DFT results

ZrSi2S6 (C2/m) by vdW-DF-cx -> magnetization M 0.00 Bohr magnetons per atom
BaCdSbH (Pmn2₁) by r²SCAN -> magnetization M 0.00 Bohr magnetons per atom
RbO2H (Cmc21) by r2SCAN+rVV10 -> magnetization M 0.00 Bohr magnetons per atom
AgCd₂NbF₆ (R3̄) by vdW-DF3-opt2 -> magnetization M 0.00 Bohr magnetons per atom